First-principles data

cubic FeVSb in F4̄3m, cubic; r²SCAN; bulk modulus: 66 GPa
Y5Mo2O12 in C2/m; r2SCAN+rVV10; bulk modulus: 175 GPa